crystal  system  method  energy relative to the P4mm structure [meV/atom]
cubic PbTiO3  Pmmm initial structure  LDA  17.40
rhombohedral BaTiO3  -  PBEsol  -1.33